First-principles data

isolated slab with 6 metal-atom layers built from bulk P42/nmc HfO2 in the (001) orientation, Miller indices refer to a 3.6 × 3.6 × 5.2 Å cell, 2×1 supercell, clean surfaces by r2SCAN+rVV10 (remark: not checked against measurements; it may have no barrier to the lower form; only metastable) -> mean bond length of O bound to 2 cations (at the surface) 2.01 Å, mean Bader charge of O bound to 2 cations (at the surface) -1.27 e, mean bond length of O bound to 3 cations (at the surface) 2.10 Å, mean Bader charge of O bound to 3 cations (at the surface) -1.32 e
Pca2_1 ZrO2 (001) slab in vacuum (2 cation layers), polarization along c, 1 OH⁻ adsorbed on the positive surface and 1 H⁺ on the negative surface per 27 Å² cell by r2SCAN+rVV10 (remark: not checked against measurements; it may have no barrier to the lower form; only metastable) -> mean bond length of O bound to 2 cations (at the polarization's positive face) 1.99 Å, mean Bader charge of O bound to 2 cations (at the polarization's positive face) -1.27 e, mean bond length of O bound to 4 cations (at the polarization's positive face) 2.18 Å, mean Bader charge of O bound to 4 cations (at the polarization's positive face) -1.36 e, mean bond length of OH bound to 2 cations (at the polarization's positive face) 2.27 Å, mean Bader charge of OH bound to 2 cations (at the polarization's positive face) -0.71 e
Pca2_1 Hf0.5Zr0.5O2 (011) slab in vacuum (3 cation layers), bulk P ∥ c, alternating Hf/Zr planes, unpassivated, faces labeled by P as cut by r2SCAN+rVV10 (remark: not checked against measurements; the film left that phase as it relaxed, and what it became depends on the search) -> mean bond length of O bound to 2 cations (at the polarization's positive face) 2.02 Å, mean Bader charge of O bound to 2 cations (at the polarization's positive face) -1.30 e, mean bond length of O bound to 3 cations (at the polarization's positive face) 2.15 Å, mean Bader charge of O bound to 3 cations (at the polarization's positive face) -1.31 e